Computed values

At the DD-PBE0 on HSE06 geometries level, a vacancy on the O sublattice in rutile titanium dioxide (charge +1, spin 1/2, about Cs symmetry, nucleus: Ti with 6 O at 1.87 to 2.02 Å, 2.82 Å from the atom with the most spin) (remark: not checked against measurements; the defect's images may have set the spin's place; its structure isn't quite that of the measured centre) shows an e²qQ/h of ⁴⁷Ti of 26.2 MHz.

At the HSE06 level, Ti in an interstitial position in hexagonal gallium nitride (charge +1, spin 3/2, about C3v symmetry, nucleus: Ti with 6 N at 2.18 to 2.38 Å and 6 Ga at 2.34 to 2.56 Å, part of the defect and with the most spin) (remark: not checked against measurements; the ground state is unsure) shows an e²qQ/h of ⁴⁷Ti of 2.82 MHz and a nuclear quadrupole coupling asymmetry η of 0.00.